DFT-HSE06 run on ordered CdS0.5Se0.5 in P3m1 finished: computed smallest direct gap = 1.794 eV
PET-MAD-S 1.6 (machine-learned potential) run on (11-20) beta-disodium disulfide surface, film thickness 6.7 Å finished: surface energy = 0.50 J/m²
WC run on (001) rock salt zirconium(III) nitride surface, film thickness 20.4 Å (remark: doubtful: it includes the strain energy of another functional's geometry) finished: surface energy = 1.66 J/m²
DFT-PBE run on WSiC2 in R3m finished: density of states within about 0.2 eV of the Fermi level = 0.397 states/eV per atom, mean Fermi velocity = 3.364 10⁵ m/s
DFT-HSE06 run on CsI3 (caesium triiodide) in Pnma, (001) surface, film thickness 5.2 Å finished: electron affinity = 3.82 eV
DFT-PBE run on Fe2SeTe in P-6m2, (11-20) surface, 4.0 Å film finished: surface energy = 0.28 J/m²
DFT-PBE run on (110) MgAg2Al surface in Fm-3m, film thickness 9.2 Å finished: mean distance to the nearest neighbour = 2.808 Å, distance between the film's outermost nuclei = 7.276 Å, shortest distance between two atoms = 2.778 Å
SevenNet-0 (machine-learned potential) run on Na4Li2MnCl8 in I4/mmm, neutral Na monovacancy, 30-atom cell, chemical potentials of the pure elements finished: formation energy = 2.93 eV